Relaxed structures from a DFT study of Nb on Si's site at the Si core of the basal 30° Shockley partial in SiC (P63mc)

They can include metastable forms and reference structures, such as a clean host or a free molecule. Learned potentials proposed many of the starting structures, and made any amorphous part.

The defect in the dipole's cell (C448NbSi447, net moment 1 μB), relaxed in r2SCAN:
896
Lattice="19.1785 -20.1684 -0.681 18.2296 20.1684 0.7312 0 0 12.3107" pbc="T T T"
Si 11.865 0.266 0.045
Si 20.791 -2.196 0.141
C 15.388 -0.33 0.085
C 17.273 -17.957 0.193
Si 20.836 -17.331 0.197
C 20.889 -5.354 0.245
Si 19.097 -4.728 0.23
C 19.032 -2.833 0.163
C 24.439 -2.806 0.175
Si 15.484 -2.219 0.192
Si 26.238 -2.162 0.232
C 15.553 -15.435 0.285
C 20.888 -15.441 0.25
Si 19.114 -14.808 0.26
C 19.141 -12.913 0.291
C 24.501 -12.926 0.316
Si 15.585 -12.289 0.323
Si 20.925 -12.289 0.292
C 15.592 -10.404 0.324
C 20.931 -10.398 0.304
Si 17.368 -9.772 0.302
Si 22.713 -9.763 0.326
C 17.36 -7.879 0.284
C 22.703 -7.862 0.321
Si 15.58 -7.261 0.298
Si 20.915 -7.244 0.286
C 15.558 -5.376 0.271
Si 13.778 -4.756 0.31
Si 24.476 -4.704 0.278
C 13.736 -2.863 0.275
Si 10.247 -2.318 0.336
C 13.806 -12.905 0.362
C 10.257 -10.392 0.424
C 26.288 -10.402 0.388
Si 12.036 -9.775 0.374
C 12.032 -7.894 0.355
Si 10.253 -7.286 0.416
Si 26.285 -7.223 0.406
C 10.248 -5.414 0.42
C 26.282 -5.322 0.382
Si 28.073 -9.771 0.457
C 28.071 -7.862 0.485
Si 8.479 -4.785 0.495
C 8.485 -2.907 0.535
C 31.691 -5.358 0.608
Si 29.918 -4.708 0.562
C 29.994 -2.812 0.648
Si 8.666 0.248 0.593
C 3.223 -2.844 0.668
Si 5 -2.221 0.651
Si 31.785 -2.195 0.713
C 5.075 -0.327 0.75
C 31.893 -0.298 0.845
Si 3.327 0.313 0.779
Si 35.427 0.321 0.842
Si 30.154 0.342 0.916
C 3.426 2.204 0.875
Si 7.05 2.788 0.939
C 8.847 2.115 0.99
C 30.206 2.24 1.024
Si 33.742 2.845 0.962
C 7.09 4.686 0.998
Si 5.303 5.339 0.966
Si 7.111 7.861 1.043
Si 28.481 2.966 1.134
Si 10.697 5.297 1.123
Si 32.018 5.373 1.067
C 10.69 7.212 1.126
C 28.491 4.823 1.157
Si 26.711 5.419 1.233
C 26.709 7.296 1.227
Si 12.473 7.851 1.209
Si 28.488 7.903 1.168
C 12.468 9.75 1.221
Si 24.927 10.399 1.225
C 24.93 12.28 1.221
C 24.997 2.245 1.301
C 12.495 4.684 1.259
C 23.182 4.752 1.315
Si 16.075 5.35 1.327
Si 21.403 5.372 1.338
C 16.052 7.246 1.284
C 21.384 7.264 1.307
Si 17.828 7.876 1.304
Si 23.154 7.896 1.28
C 17.82 9.765 1.293
C 23.15 9.776 1.263
Si 14.252 10.387 1.265
Si 19.598 10.399 1.292
C 14.261 12.287 1.287
C 19.607 12.292 1.3
Si 12.482 12.917 1.255
Si 17.832 12.914 1.311
Si 23.161 12.908 1.269
C 17.86 14.804 1.343
C 23.176 14.791 1.301
Si 16.09 15.437 1.345
Si 21.414 15.431 1.338
Si 25.073 0.342 1.415
C 14.336 2.19 1.421
C 19.699 2.218 1.423
Si 12.521 2.787 1.353
Si 17.912 2.838 1.424
Si 23.221 2.863 1.362
C 17.862 4.727 1.356
C 16.143 17.333 1.408
Si 17.931 17.964 1.422
C 23.339 -0.3 1.513
Si 19.796 0.324 1.531
C 18.008 19.859 1.499
C 18.049 -0.32 1.572
Si 14.446 0.299 1.598
C 19.933 -17.958 1.722
Si 18.169 -17.328 1.741
C 16.383 -2.846 1.732
C 21.724 -2.822 1.691
Si 18.136 -2.209 1.687
Si 23.499 -2.185 1.682
C 12.657 -0.351 1.693
C 18.216 -15.439 1.794
Si 16.447 -14.805 1.823
Si 21.792 -14.814 1.799
C 21.818 -12.916 1.829
Si 18.251 -12.29 1.834
C 18.259 -10.402 1.84
Si 20.037 -9.768 1.839
C 14.693 -7.882 1.846
C 20.027 -7.872 1.826
Si 18.244 -7.253 1.816
C 18.219 -5.365 1.78
C 23.58 -5.336 1.821
Si 16.435 -4.739 1.792
Si 21.778 -4.718 1.775
Si 12.823 -2.234 1.806
C 16.471 -12.913 1.853
Si 12.924 -12.276 1.911
Si 23.606 -12.294 1.853
C 12.927 -10.399 1.904
C 23.609 -10.397 1.871
Si 14.701 -9.772 1.865
Si 25.393 -9.763 1.92
C 25.386 -7.855 1.93
Si 12.912 -7.267 1.882
Si 23.596 -7.232 1.865
C 12.891 -5.38 1.865
Si 11.112 -4.759 1.942
Si 27.197 -4.663 1.922
C 11.063 -2.832 1.95
C 27.217 -2.728 1.852
Si 9.364 -9.775 1.972
C 9.362 -7.899 1.96
Si 7.59 -7.277 2.02
Si 28.97 -7.228 2.042
C 7.598 -5.401 2.044
C 28.984 -5.322 2.064
Si 5.84 -4.75 2.105
Si 7.665 -2.259 2.117
Si 32.595 -4.725 2.171
C 5.877 -2.856 2.164
C 32.657 -2.828 2.246
Si 2.353 -2.208 2.218
Si 29.068 -2.164 2.163
C 7.826 -0.367 2.196
Si 34.448 -2.202 2.277
C 2.423 -0.313 2.296
Si 0.671 0.32 2.319
Si 6.026 0.288 2.279
Si 27.634 0.544 2.338
C 34.53 -0.306 2.371
Si 32.771 0.329 2.408
C 6.125 2.176 2.446
Si 4.345 2.821 2.431
C 29.277 -0.294 2.457
C 32.849 2.219 2.497
C 4.395 4.714 2.489
Si 9.779 2.728 2.62
Si 31.095 2.86 2.565
C 9.79 4.646 2.627
C 31.126 4.749 2.612
Si 8 5.31 2.561
C 8.008 7.222 2.587
C 27.619 2.364 2.696
Si 29.371 5.417 2.688
C 29.377 7.294 2.698
Si 9.793 7.849 2.656
C 9.789 9.753 2.685
Si 25.85 2.915 2.811
C 25.827 4.789 2.788
Si 13.393 5.329 2.8
Si 24.054 5.397 2.838
C 13.375 7.23 2.763
C 18.721 7.255 2.849
C 24.043 7.282 2.816
Si 15.154 7.865 2.812
Si 20.493 7.884 2.843
Si 25.818 7.903 2.772
C 15.146 9.758 2.81
C 20.487 9.77 2.828
C 25.816 9.777 2.755
Si 11.572 10.39 2.75
Si 16.928 10.393 2.83
Si 22.263 10.402 2.807
C 11.575 12.298 2.778
C 16.937 12.29 2.845
C 22.27 12.29 2.81
Si 15.159 12.913 2.835
Si 20.499 12.914 2.84
C 11.604 2.136 2.896
C 22.352 2.23 2.92
Si 15.234 2.825 2.948
Si 20.572 2.849 2.946
C 15.188 4.714 2.866
C 20.525 4.737 2.889
Si 18.743 5.361 2.887
C 15.189 14.805 2.869
C 20.522 14.801 2.872
Si 18.755 15.435 2.891
C 18.803 17.33 2.95
C 26.049 -0.251 2.973
Si 22.44 0.335 3.034
C 17.031 2.207 2.972
C 15.396 -0.334 3.129
C 20.692 -0.31 3.085
Si 17.14 0.312 3.085
C 19.042 -2.833 3.236
Si 20.807 -2.198 3.208
C 17.273 -17.956 3.271
Si 20.838 -17.332 3.273
C 20.889 -15.442 3.328
Si 19.114 -14.809 3.338
C 15.558 -5.377 3.345
C 20.891 -5.353 3.32
Si 19.099 -4.729 3.306
C 13.735 -2.867 3.331
C 24.445 -2.788 3.258
Si 15.481 -2.222 3.256
Si 26.235 -2.117 3.291
Si 11.788 0.255 3.294
C 15.554 -15.434 3.362
C 13.806 -12.904 3.439
C 19.141 -12.913 3.368
C 24.499 -12.923 3.394
Si 15.585 -12.289 3.4
Si 20.925 -12.289 3.37
C 15.592 -10.404 3.399
C 20.931 -10.398 3.381
Si 12.036 -9.775 3.45
Si 17.368 -9.773 3.379
Si 22.712 -9.764 3.404
C 12.033 -7.893 3.432
C 17.359 -7.88 3.36
C 22.703 -7.863 3.398
Si 15.58 -7.262 3.375
Si 20.915 -7.244 3.363
C 26.283 -5.302 3.447
Si 13.778 -4.758 3.383
Si 24.478 -4.691 3.357
C 10.257 -10.39 3.502
C 26.289 -10.405 3.467
Si 28.072 -9.769 3.534
Si 10.252 -7.288 3.484
Si 26.285 -7.214 3.477
C 10.247 -5.417 3.491
C 28.069 -7.856 3.562
Si 8.476 -4.791 3.584
Si 29.901 -4.701 3.639
C 8.473 -2.917 3.646
Si 10.226 -2.317 3.597
C 31.68 -5.351 3.684
C 3.224 -2.844 3.74
C 29.948 -2.804 3.711
Si 5.002 -2.221 3.721
Si 31.762 -2.189 3.786
C 5.084 -0.326 3.793
Si 3.331 0.313 3.836
Si 8.592 0.263 3.842
C 31.866 -0.294 3.938
Si 35.43 0.322 3.92
C 3.429 2.203 3.95
Si 30.107 0.35 4.007
Si 7.036 2.804 4.024
Si 33.743 2.847 4.039
Si 5.299 5.344 4.045
C 8.811 2.139 4.086
C 30.206 2.239 4.107
C 7.082 4.696 4.077
Si 32.019 5.374 4.144
Si 7.111 7.86 4.121
C 10.215 -0.507 4.16
Si 28.474 2.927 4.22
C 28.486 4.802 4.237
Si 10.698 5.297 4.198
C 10.69 7.212 4.203
Si 28.487 7.906 4.245
C 12.501 4.688 4.33
Si 26.712 5.417 4.309
C 26.71 7.296 4.303
Si 12.473 7.852 4.286
C 12.467 9.752 4.298
C 23.15 9.777 4.34
Si 14.251 10.389 4.342
Si 24.927 10.4 4.302
C 24.931 12.281 4.298
Si 12.477 12.922 4.332
Si 23.161 12.909 4.344
C 24.993 2.265 4.375
Si 12.534 2.796 4.425
Si 23.218 2.868 4.436
C 17.861 4.726 4.434
C 23.179 4.756 4.392
Si 16.073 5.348 4.405
Si 21.402 5.375 4.415
C 16.051 7.245 4.362
C 21.383 7.266 4.384
Si 17.827 7.876 4.381
Si 23.153 7.897 4.357
C 17.82 9.765 4.371
Si 19.598 10.399 4.369
C 14.258 12.29 4.364
C 19.607 12.292 4.378
Si 17.833 12.914 4.388
C 17.861 14.803 4.421
C 23.177 14.792 4.374
Si 16.091 15.437 4.423
Si 21.414 15.431 4.414
Si 25.105 0.374 4.476
C 14.353 2.192 4.493
C 19.696 2.217 4.499
Si 17.909 2.837 4.501
C 16.149 17.332 4.485
Si 17.933 17.964 4.5
C 18.031 -0.319 4.649
C 23.354 -0.286 4.575
Si 19.786 0.322 4.605
C 18.009 19.86 4.578
C 12.843 -0.366 4.75
Si 14.531 0.298 4.66
C 19.936 -17.959 4.8
Si 18.17 -17.329 4.818
C 16.372 -2.843 4.807
C 21.724 -2.818 4.765
Si 18.129 -2.208 4.758
Si 23.497 -2.172 4.754
C 18.217 -15.439 4.872
Si 16.447 -14.805 4.901
Si 21.79 -14.81 4.877
C 16.47 -12.912 4.931
C 21.817 -12.913 4.908
Si 18.251 -12.29 4.912
Si 23.606 -12.293 4.931
C 18.258 -10.402 4.917
C 23.609 -10.396 4.949
Si 14.706 -9.778 4.943
Si 20.037 -9.768 4.916
C 14.704 -7.894 4.923
C 20.026 -7.872 4.902
Si 18.242 -7.253 4.893
Si 23.595 -7.23 4.939
C 12.925 -5.42 4.943
C 18.216 -5.365 4.855
C 23.579 -5.334 4.894
Si 16.43 -4.738 4.868
Si 21.778 -4.715 4.85
C 27.197 -2.727 4.899
Si 12.868 -2.261 4.88
Si 12.924 -12.275 4.988
C 12.928 -10.397 4.982
Si 25.393 -9.76 4.996
C 9.365 -7.891 5.039
C 25.386 -7.849 5.004
Si 12.929 -7.287 4.959
Si 11.152 -4.838 5.017
Si 27.189 -4.656 4.992
C 11.163 -3.009 5.019
Si 9.366 -9.771 5.05
Si 7.589 -7.278 5.1
Si 28.967 -7.224 5.12
C 7.591 -5.406 5.125
C 28.977 -5.319 5.142
Si 5.83 -4.756 5.184
Si 32.594 -4.724 5.244
C 5.845 -2.869 5.244
Si 7.602 -2.251 5.199
Si 29.031 -2.15 5.237
C 32.656 -2.829 5.309
Si 2.36 -2.208 5.296
Si 34.448 -2.201 5.347
C 7.614 -0.357 5.296
C 2.442 -0.312 5.372
C 34.534 -0.306 5.444
Si 0.68 0.318 5.396
Si 5.929 0.304 5.37
C 29.167 -0.263 5.518
Si 32.78 0.331 5.475
C 6.101 2.19 5.526
Si 4.334 2.833 5.512
C 32.851 2.221 5.573
Si 31.098 2.863 5.638
C 4.388 4.722 5.567
Si 8.002 5.311 5.638
Si 9.798 2.741 5.688
C 9.796 4.654 5.704
C 31.127 4.752 5.688
C 8.008 7.223 5.666
Si 9.793 7.849 5.734
C 27.588 2.376 5.769
Si 29.372 5.421 5.757
C 13.374 7.228 5.841
C 29.377 7.296 5.773
Si 25.818 7.904 5.849
C 9.788 9.755 5.762
C 25.817 9.779 5.833
Si 11.571 10.392 5.828
C 10.242 -0.516 5.899
Si 25.832 2.939 5.882
C 15.187 4.713 5.947
C 25.821 4.805 5.866
Si 13.391 5.326 5.881
Si 24.049 5.404 5.915
C 18.72 7.256 5.926
C 24.041 7.287 5.894
Si 15.154 7.865 5.889
Si 20.493 7.886 5.921
C 15.145 9.758 5.886
C 20.487 9.771 5.906
Si 16.928 10.393 5.907
Si 22.264 10.403 5.885
C 11.572 12.3 5.856
C 16.936 12.29 5.922
C 22.271 12.292 5.888
Si 15.158 12.914 5.912
Si 20.499 12.915 5.917
C 15.188 14.805 5.945
C 20.523 14.802 5.949
C 25.941 -0.274 6.023
C 11.635 2.155 5.955
C 22.349 2.235 5.994
Si 15.231 2.823 6.029
Si 20.57 2.85 6.021
C 20.524 4.738 5.965
Si 18.742 5.362 5.964
Si 18.757 15.436 5.969
C 18.806 17.331 6.028
Si 22.438 0.341 6.098
Si 27.589 0.555 6.124
C 17.03 2.207 6.054
C 15.389 -0.33 6.24
C 20.691 -0.309 6.154
Si 11.866 0.265 6.201
Si 17.138 0.312 6.182
C 17.272 -17.956 6.349
C 19.031 -2.834 6.304
C 24.423 -2.796 6.338
Si 15.484 -2.219 6.346
Si 20.79 -2.197 6.274
Si 26.2 -2.124 6.341
Si 20.836 -17.331 6.353
C 15.553 -15.435 6.44
C 20.888 -15.441 6.406
Si 19.114 -14.808 6.416
C 19.141 -12.913 6.446
Si 20.925 -12.289 6.448
C 17.36 -7.879 6.439
Si 20.914 -7.244 6.438
C 15.558 -5.376 6.425
C 20.889 -5.354 6.394
Si 19.097 -4.728 6.381
Si 24.469 -4.695 6.435
C 13.736 -2.863 6.429
C 13.805 -12.904 6.517
C 24.502 -12.925 6.472
Si 15.584 -12.289 6.479
C 15.592 -10.404 6.479
C 20.931 -10.398 6.459
C 26.288 -10.4 6.545
Si 12.036 -9.775 6.529
Si 17.368 -9.772 6.457
Si 22.713 -9.762 6.48
C 12.032 -7.893 6.51
C 22.703 -7.862 6.473
Si 15.58 -7.261 6.453
C 26.275 -5.303 6.518
Si 13.778 -4.756 6.465
Si 10.247 -2.318 6.492
C 10.257 -10.392 6.58
Si 28.072 -9.766 6.611
C 28.068 -7.854 6.64
Si 10.253 -7.286 6.571
Si 26.283 -7.212 6.553
C 10.248 -5.414 6.576
Si 8.479 -4.785 6.651
Si 29.908 -4.698 6.709
C 8.485 -2.907 6.691
Si 8.666 0.248 6.748
C 31.683 -5.353 6.76
C 3.224 -2.844 6.824
C 29.978 -2.802 6.761
Si 5 -2.221 6.807
Si 31.779 -2.192 6.849
C 5.075 -0.327 6.905
Si 3.327 0.313 6.935
C 31.886 -0.296 6.997
Si 35.427 0.322 6.996
C 3.426 2.204 7.031
Si 30.146 0.346 7.067
C 8.846 2.115 7.145
Si 7.05 2.788 7.095
Si 33.742 2.845 7.117
Si 5.303 5.34 7.122
C 30.203 2.243 7.177
C 7.09 4.686 7.153
Si 32.018 5.374 7.222
Si 7.112 7.863 7.199
Si 28.48 2.974 7.288
C 28.49 4.829 7.311
Si 10.697 5.298 7.279
C 10.69 7.213 7.282
Si 28.487 7.904 7.323
C 24.981 2.281 7.442
C 12.495 4.684 7.414
Si 26.708 5.421 7.388
C 16.052 7.246 7.439
C 26.708 7.298 7.382
Si 12.473 7.853 7.363
Si 23.153 7.898 7.436
C 12.466 9.753 7.375
C 17.82 9.765 7.448
C 23.15 9.777 7.419
Si 14.251 10.389 7.42
Si 19.598 10.399 7.447
Si 24.927 10.399 7.38
C 14.258 12.289 7.441
C 24.93 12.28 7.377
Si 12.478 12.922 7.41
Si 23.161 12.908 7.424
Si 25.041 0.391 7.545
Si 12.521 2.786 7.509
Si 23.211 2.878 7.512
C 17.862 4.727 7.511
C 23.175 4.762 7.469
Si 16.075 5.35 7.482
Si 21.399 5.378 7.493
C 21.381 7.268 7.462
Si 17.828 7.876 7.459
C 19.607 12.292 7.455
Si 17.832 12.914 7.465
C 17.859 14.804 7.498
C 23.177 14.791 7.456
Si 16.089 15.438 7.499
Si 21.414 15.431 7.494
C 14.337 2.19 7.576
C 19.7 2.218 7.577
Si 17.913 2.838 7.578
C 16.143 17.333 7.561
Si 17.93 17.964 7.576
C 18.05 -0.32 7.725
C 23.319 -0.288 7.66
Si 19.796 0.323 7.683
C 18.008 19.86 7.654
C 21.684 -2.819 7.828
Si 18.138 -2.209 7.836
Si 23.445 -2.176 7.817
C 12.659 -0.352 7.848
Si 14.447 0.299 7.754
C 19.933 -17.958 7.877
Si 18.169 -17.328 7.896
C 18.216 -15.439 7.949
C 18.22 -5.364 7.934
Si 16.436 -4.739 7.946
Si 21.769 -4.713 7.925
C 16.384 -2.846 7.885
C 27.304 -2.752 7.877
Si 16.447 -14.805 7.979
Si 21.793 -14.814 7.954
C 16.471 -12.913 8.009
C 21.819 -12.914 7.985
Si 18.251 -12.289 7.99
Si 23.607 -12.291 8.008
C 18.259 -10.401 7.995
C 23.61 -10.393 8.027
Si 14.702 -9.772 8.021
Si 20.037 -9.767 7.994
C 14.693 -7.881 8.001
C 20.028 -7.871 7.98
Si 12.912 -7.267 8.037
Si 18.245 -7.252 7.971
Si 23.593 -7.231 8.016
C 12.892 -5.38 8.021
C 23.572 -5.339 7.968
Si 27.209 -4.655 8.044
Si 12.824 -2.234 7.961
Si 12.924 -12.276 8.066
C 12.927 -10.399 8.06
Si 9.364 -9.775 8.127
Si 25.394 -9.755 8.075
C 9.363 -7.899 8.116
C 25.388 -7.839 8.085
Si 11.112 -4.759 8.098
C 11.064 -2.832 8.105
Si 7.59 -7.277 8.176
Si 28.972 -7.225 8.197
C 7.598 -5.401 8.2
C 28.989 -5.322 8.217
Si 5.84 -4.75 8.261
Si 32.592 -4.724 8.323
C 5.877 -2.856 8.32
Si 7.665 -2.259 8.273
Si 29.106 -2.155 8.304
C 32.649 -2.827 8.391
Si 2.352 -2.208 8.373
Si 34.444 -2.202 8.428
C 7.827 -0.367 8.351
Si 6.026 0.288 8.434
C 2.423 -0.313 8.451
C 34.528 -0.306 8.525
Si 0.671 0.32 8.474
Si 27.626 0.557 8.477
C 29.273 -0.287 8.615
Si 32.769 0.329 8.561
C 6.125 2.176 8.601
Si 4.345 2.821 8.587
C 4.395 4.715 8.645
C 32.847 2.219 8.652
Si 31.093 2.86 8.72
Si 8 5.311 8.717
C 8.008 7.223 8.743
C 27.619 2.373 8.849
Si 9.779 2.728 8.775
C 9.79 4.647 8.782
C 31.125 4.749 8.767
Si 29.37 5.417 8.844
Si 9.793 7.851 8.811
C 9.788 9.757 8.84
C 25.825 4.791 8.945
C 13.375 7.23 8.917
C 29.376 7.295 8.855
Si 25.817 7.903 8.928
C 25.816 9.777 8.911
Si 11.572 10.391 8.905
C 11.575 12.298 8.934
Si 25.844 2.916 8.965
C 15.189 4.713 9.022
C 20.523 4.739 9.044
Si 13.394 5.329 8.955
Si 18.742 5.362 9.043
Si 24.051 5.399 8.993
C 18.72 7.256 9.004
C 24.042 7.283 8.972
Si 15.154 7.865 8.967
Si 20.492 7.886 8.999
C 15.146 9.758 8.964
C 20.487 9.771 8.984
Si 16.928 10.394 8.985
Si 22.263 10.403 8.963
C 16.937 12.29 8.999
C 22.27 12.29 8.966
Si 15.159 12.914 8.99
Si 20.499 12.915 8.995
C 15.188 14.806 9.023
C 20.521 14.801 9.027
Si 18.755 15.436 9.046
C 25.992 -0.143 9.073
C 11.604 2.136 9.051
C 17.033 2.207 9.127
C 22.35 2.236 9.076
Si 15.235 2.824 9.104
Si 20.57 2.85 9.102
C 18.801 17.33 9.105
C 20.687 -0.308 9.242
Si 17.143 0.311 9.241
Si 22.432 0.341 9.189
C 15.398 -0.334 9.284
C 17.272 -17.956 9.426
Si 20.838 -17.332 9.428
C 19.033 -2.833 9.392
C 24.251 -2.815 9.398
Si 15.485 -2.222 9.412
Si 20.794 -2.197 9.364
Si 11.788 0.254 9.449
C 15.554 -15.434 9.517
C 20.889 -15.441 9.483
Si 19.114 -14.808 9.493
C 19.141 -12.913 9.524
C 24.5 -12.922 9.549
Si 20.925 -12.289 9.525
C 20.931 -10.397 9.536
Si 17.368 -9.772 9.534
C 17.36 -7.879 9.515
Si 15.581 -7.261 9.53
Si 20.915 -7.242 9.518
C 15.559 -5.376 9.5
C 20.89 -5.35 9.475
Si 13.78 -4.759 9.538
Si 19.097 -4.727 9.462
Si 24.443 -4.688 9.509
C 13.737 -2.868 9.486
Nb 26.239 -2.174 9.532
C 13.806 -12.905 9.594
Si 15.585 -12.289 9.555
C 15.592 -10.404 9.554
C 26.288 -10.401 9.622
Si 12.036 -9.776 9.605
Si 22.712 -9.762 9.559
C 12.033 -7.894 9.587
C 22.703 -7.861 9.553
Si 10.253 -7.288 9.639
Si 26.285 -7.194 9.634
C 10.247 -5.417 9.646
C 26.287 -5.25 9.606
C 10.256 -10.391 9.658
Si 28.07 -9.765 9.688
C 28.068 -7.849 9.718
Si 8.476 -4.791 9.739
C 31.686 -5.355 9.839
Si 29.909 -4.707 9.795
C 8.473 -2.917 9.801
Si 10.227 -2.317 9.753
C 3.224 -2.844 9.895
C 29.966 -2.808 9.868
Si 5.002 -2.221 9.876
Si 31.771 -2.19 9.941
C 5.084 -0.326 9.949
Si 3.331 0.313 9.992
Si 8.592 0.264 9.997
C 31.869 -0.295 10.092
Si 35.429 0.321 10.074
C 3.429 2.203 10.105
Si 30.109 0.349 10.165
C 8.811 2.14 10.242
Si 7.036 2.804 10.18
Si 33.742 2.846 10.194
C 7.082 4.697 10.232
Si 5.3 5.345 10.2
C 10.215 -0.507 10.315
C 30.206 2.238 10.263
Si 32.019 5.373 10.299
Si 7.111 7.862 10.276
Si 28.474 2.925 10.375
C 28.486 4.801 10.394
Si 10.698 5.297 10.353
C 10.691 7.212 10.358
Si 12.474 7.851 10.44
Si 28.487 7.905 10.402
C 24.988 2.272 10.539
C 12.501 4.688 10.485
C 23.178 4.758 10.548
Si 26.711 5.413 10.466
C 16.051 7.245 10.517
C 21.383 7.267 10.539
C 26.709 7.293 10.459
Si 17.827 7.876 10.537
Si 23.153 7.897 10.513
C 12.468 9.75 10.452
C 17.819 9.765 10.526
C 23.15 9.777 10.496
Si 14.252 10.388 10.497
Si 19.598 10.399 10.525
Si 24.927 10.4 10.457
C 14.26 12.288 10.519
C 19.607 12.292 10.533
C 24.93 12.281 10.453
Si 12.481 12.919 10.488
Si 17.832 12.914 10.543
Si 23.161 12.909 10.5
C 23.177 14.792 10.529
Si 25.091 0.381 10.634
C 14.354 2.191 10.648
Si 12.534 2.796 10.58
Si 23.215 2.871 10.595
C 17.861 4.726 10.59
Si 16.073 5.348 10.56
Si 21.401 5.376 10.57
C 17.86 14.804 10.576
Si 16.09 15.437 10.577
Si 21.414 15.431 10.569
C 16.143 17.332 10.639
C 23.343 -0.282 10.737
C 19.698 2.217 10.657
Si 17.91 2.836 10.657
Si 17.93 17.964 10.654
C 18.008 19.859 10.733
C 18.032 -0.319 10.808
Si 14.532 0.297 10.816
Si 19.787 0.322 10.765
C 21.686 -2.818 10.94
Si 18.131 -2.208 10.919
Si 23.447 -2.171 10.926
C 12.843 -0.367 10.905
C 19.936 -17.959 10.955
Si 18.17 -17.329 10.973
C 18.217 -15.439 11.027
Si 21.79 -14.81 11.032
Si 18.243 -7.252 11.049
C 18.217 -5.363 11.013
Si 16.431 -4.737 11.025
Si 21.771 -4.713 11.011
C 16.373 -2.842 10.965
Si 12.87 -2.262 11.035
Si 16.447 -14.806 11.056
C 16.471 -12.912 11.087
C 21.817 -12.912 11.063
Si 12.924 -12.276 11.143
Si 18.251 -12.289 11.067
Si 23.606 -12.292 11.086
C 12.928 -10.398 11.137
C 18.258 -10.401 11.073
C 23.61 -10.394 11.105
Si 14.706 -9.778 11.098
Si 20.037 -9.767 11.072
Si 25.394 -9.757 11.15
C 14.704 -7.894 11.079
C 20.027 -7.871 11.058
Si 12.929 -7.287 11.115
Si 23.593 -7.231 11.096
C 12.926 -5.42 11.098
C 23.573 -5.338 11.054
Si 9.366 -9.772 11.206
C 9.365 -7.892 11.194
C 25.388 -7.842 11.159
Si 11.153 -4.838 11.172
Si 27.235 -4.694 11.196
C 11.165 -3.009 11.175
C 27.353 -2.831 11.232
Si 7.589 -7.278 11.255
Si 28.981 -7.24 11.278
C 7.591 -5.406 11.28
C 29.008 -5.35 11.302
Si 5.83 -4.756 11.339
Si 32.596 -4.727 11.401
C 5.845 -2.87 11.399
Si 7.602 -2.251 11.354
Si 29.094 -2.169 11.438
C 32.655 -2.831 11.472
Si 2.359 -2.208 11.451
Si 34.447 -2.202 11.506
C 7.614 -0.357 11.452
C 2.442 -0.313 11.527
Si 5.929 0.304 11.525
C 34.535 -0.307 11.6
Si 0.679 0.318 11.551
Si 32.781 0.33 11.631
C 29.182 -0.273 11.681
C 6.101 2.19 11.682
C 32.851 2.22 11.729
Si 4.334 2.833 11.667
C 4.388 4.722 11.722
Si 9.798 2.741 11.843
Si 31.098 2.862 11.794
C 31.127 4.75 11.844
Si 8.002 5.311 11.793
C 8.008 7.223 11.82
C 27.592 2.363 11.924
C 9.796 4.654 11.859
Si 29.372 5.419 11.913
C 29.377 7.295 11.929
Si 9.793 7.849 11.888
C 9.789 9.755 11.916
Si 25.837 2.928 12.045
C 25.823 4.797 12.025
Si 13.391 5.325 12.036
C 13.374 7.228 11.996
C 24.042 7.284 12.05
Si 15.154 7.864 12.045
Si 25.818 7.903 12.004
C 15.146 9.757 12.042
C 25.817 9.778 11.988
Si 11.575 10.386 11.983
Si 22.264 10.403 12.041
C 11.582 12.289 12.012
C 22.271 12.292 12.043
C 10.242 -0.515 12.054
C 11.635 2.155 12.111
C 15.187 4.713 12.103
C 20.525 4.738 12.121
Si 18.743 5.362 12.12
Si 24.051 5.4 12.071
C 18.721 7.256 12.082
Si 20.494 7.885 12.077
C 20.487 9.771 12.062
Si 16.928 10.393 12.063
C 16.937 12.289 12.078
Si 15.16 12.912 12.068
Si 20.499 12.915 12.073
C 15.19 14.804 12.101
C 20.523 14.802 12.105
Si 18.756 15.436 12.124
C 25.959 -0.309 12.165
C 17.03 2.207 12.21
C 22.351 2.233 12.156
Si 15.231 2.823 12.184
Si 20.572 2.849 12.18
C 18.805 17.331 12.183
C 20.694 -0.308 12.319
Si 17.138 0.312 12.339
Si 22.444 0.34 12.263
Si 27.598 0.54 12.283
